1. zinc-blende GaAs in F4̄3m, complex formed by Sn substituting for Ga and an As vacancy (Sn_Ga–V_As), charge +1, spin 1/2, about Cs symmetry, nucleus: As with 4 Ga at 2.44 to 2.48 Å, 2.48 Å from the atom with the most spin, mean of 2 alike: HSE (remark: this charge is never the stable one; the isotropic part lacks core polarization; in a test radical the isotropic part was over 25% off the all-electron value) smallest-magnitude principal value of the ⁷⁵As hyperfine tensor 99.9 MHz, ⁷⁵As A-tensor principal value (second largest in magnitude) 104 MHz, ⁷⁵As A-tensor principal value A3 (ordered by increasing magnitude) 153 MHz